Simulation summary

According to transition-state theory on RPBE, a single Cu adatom on fcc Co(100) (remark: the same calculation in r2SCAN+rVV10 missed its lab check on barriers) has a hop frequency per pathway in the easiest direction at 25 °C of 740000 s⁻¹, a hop frequency per pathway in the easiest direction at 100 °C of 1.5e+07 s⁻¹, a hop frequency per pathway in the easiest direction at 250 °C of 4.9e+08 s⁻¹ and a hop frequency per pathway in the easiest direction at 400 °C of 3.4e+09 s⁻¹.
At the DFT-r2SCAN level, a-In-Ga-Zn-O (In:Ga:Zn = 10:1:1) containing an O_i defect (charge -2, as an oxide ion, with O bonded to Ga at 1.97 Å, In at 2.12 Å, In at 2.18 Å, In at 2.28 Å) (remark: a learned potential made the glass) shows a highest local vibrational mode frequency of the defect (harmonic, frozen host) of 531 cm⁻¹ and a Bader charge of that O of -1.31 e.
At the B2GP-PLYP-D3(BJ)//ωB97X-D3(BJ) level, the appearance of O⁺ from gaseous COBr under electron impact (co-products: CBr + 2 e⁻) (remark: not checked against measurements) shows a thermochemical threshold at 0 K of 21.23 eV.
According to LAK + Landauer transport, the Σ9 (114)[1-10] symmetric tilt grain boundary in CsCl-type RhAl (remark: the same calculation in r2SCAN missed its lab check on pure metals' clean boundaries) has an areal resistance of 3.81 fΩ m², a mean electron reflectance of 62.4 % and a Landauer conductance per unit area of 0.1640 ×10¹⁵ S/m².
At the HISS level, self-trapped holes (a peroxide at charge +2) in amorphous In-Ga-Zn oxide (In:Ga:Zn = 1:2:1) (on atoms within a few Å of an O site at the top of the valence band, originally bonded to Ga at 1.78 Å, Zn at 1.96 Å, In at 2.02 Å, Fermi level at the conduction band minimum, against the perfect film) (remark: a learned potential made the glass; not checked against measurements, and a related check on crystals missed; one site in one model; includes a lasting rearrangement of the glass) shows a formation energy of the defect in the +2 charge state of 4.70 eV.
At the HSE06 (relaxed in HSE06) level, molecular O2 trapped interstitially in an amorphous In/Ga/Zn oxide, In:Ga:Zn = 3:2:1 (next to a cavity, relaxed structure at charge 0: triplet O2 bound to In through one O at 2.50 Å, second O not metal-bound) (remark: a learned potential made the glass; not checked against measurements, and a related check on crystals missed; one site in one model) shows an E_CBM - E(-/2-) of 0.48 eV.
At the r2SCAN-D4/SMD//B3LYP-D4 with no outer waters level, the aqueous half-reaction [VOF2(HF)(H2O)2]⁺ + H⁺ + e⁻ ⇌ [VF3(H2O)3]⁺ (remark: the same calculation in ωB97M-V/SMD missed its lab check; the method's mean absolute error on like measurements is 0.26 V) shows a standard reduction potential E° versus the standard hydrogen electrode of 1.04 V.
At the PBEsol + Boltzmann transport with a constant mean free path level, ditantalum boride [#140] (r2SCAN lattice parameters and atomic positions) (remark: not checked against measurements; the lattice has imaginary phonons at 295 K in one or more functionals) shows a transverse ordinary magnetoresistance Δρ/ρ_0 (three-axis mean, B × mean free path = 100 T·nm) of 1.1 %, a transverse ordinary magnetoresistance Δρ/ρ_0 (three-axis mean, B × mean free path = 1000 T·nm) of 30 %, a three-axis-averaged longitudinal orbital magnetoresistance at Bλ = 100 T·nm of 0.83 % and a three-axis-averaged longitudinal orbital magnetoresistance at Bλ = 1000 T·nm of 21 %.